Task: estimate the LAK on r2SCAN geometries result for a Ga atom (bonded to 4 O; 3.33 Å from the defect) at an O vacancy holding two H (charge 0; as two H on metals; the missing O was bonded to 1 Ga and 3 Zn; nearest metals Zn at 1.7 Å, Zn at 1.9 Å, Zn at 2.5 Å, Ga at 3.1 Å and In at 3.4 Å) in amorphous InGaZnO4 (remark: such values missed their lab check; a learned potential made the glass; the sign means little, as η is near 1).
Answer: quadrupole coupling C_Q of ⁷¹Ga -8.6 MHz